formula	symmetry	system	functional	remark	result	experiment
MgZnSe2	R-3m	neutral H interstitial defect, pure-element reservoirs, 28-atom supercell	DFT (LDA)	doubtful: it includes the strain energy of another functional's geometry	formation energy 0.9 eV	-
WMoS3Se	P3m1	Bi replacing Se, substitution level 1/4	DFT (LDA)	doubtful: it includes the strain energy of another functional's geometry	substitution energy E_sub 2.2 eV	-
ZrReSi	P31m	Ti replacing Zr, substitution level 1/9	DFT-PBE	-	electronic density of states near the Fermi level (within about 0.4 eV) 0.275 states/eV per atom	-
SnO2	I4/m	-	PBE0@PBE	-	calculated width of the largest electronic gap close to EF 4.281 eV; calculated highest occupied to lowest unoccupied eigenvalue gap 4.281 eV	SnO2 (rutile, P42/mnm): band gap 3.5 eV